First-principles data

optB86b-vdW on r²SCAN geometries predicts that Pt on Ti's site in TiAl3 (I4/mmm) (remark: not checked against measurements) has an E_sol(Pt), μ_Pt = E_bulk(Pt), μ_Ti = E_bulk(Ti) of 0.15 eV.
r2SCAN gives a Mn-on-Al substitution in Al₃Sc (Pm3̄m, cubic) (remark: not checked against measurements) an E_sol(Mn), μ_Mn = E_bulk(Mn), μ_Al = E_bulk(Al) of 0.31 eV.
PBE0-D3(BJ) on r²SCAN+rVV10 geometries predicts that one HF molecule in Si₂₇C₁₈O₄₅H₅₄ model of organosilicate glass (SiCOH) with a methyl-to-silicon ratio of 2:3 (most favorable site in one cell, center to nearest glass atom 2.59 Å before insertion, shortest contact after insertion 1.72 Å for H–O) (remark: not checked against measurements; the glass is a bond-switching model) has an incorporation energy relative to the isolated gas species (negative if bound) of -0.51 eV.
rev-vdW-DF2 on r²SCAN+rVV10 geometries gives one He atom in ZrSiO₄ (amorphous) (most favorable site in one cell, center to nearest glass atom 2.71 Å before insertion, shortest contact after insertion 2.72 Å for He–O) (remark: not checked against measurements; a learned potential made the glass) an incorporation energy relative to the isolated gas species (negative if bound) of 0.05 eV.
rev-vdW-DF2 on r²SCAN+rVV10 geometries gives one Ar atom in Si₂₈B₆P₄O₇₅ model of BPSG with three B and two P for every 14 Si (most favorable site in one cell, center to nearest glass atom 3.11 Å before insertion, shortest contact after insertion 3.14 Å for Ar–O) (remark: not checked against measurements; the glass is a bond-switching model) an incorporation energy relative to the isolated gas species (negative if bound) of -0.17 eV.
PBE0-D3(BJ) on r²SCAN+rVV10 geometries predicts that one CO2 molecule in low-density amorphous form of SiO₂ (most favorable site in one cell, center to nearest glass atom 2.93 Å before insertion, shortest contact after insertion 2.94 Å for C–O) (remark: not checked against measurements; the glass is a bond-switching model) has an incorporation energy relative to the isolated gas species (negative if bound) of -0.40 eV.
DD-PBE0 on r²SCAN geometries gives an extra Ca atom in organosilicate glass (SiCOH) with one methyl group to each Si (charge +1, Fermi level at mid-gap, mean over cells' lowest sites) (remark: not checked against measurements; the glass is a bond-switching model) a solution energy relative to a free calcium atom of -1.92 eV.
r2SCAN predicts that a Na-on-Ti substitution in Ti₅Si₃ (P6₃/mcm, hexagonal) (energetically preferred inequivalent site, rich-limit μ set by the bulk elements or by vacancies forming spontaneously, secondary compounds excluded) (remark: not checked against measurements) has an E_sol(Na), Ti-rich, μ_Na = E_bulk(Na) of 2.92 eV and an E_sol(Na), Si-rich, μ_Na = E_bulk(Na) of 1.62 eV.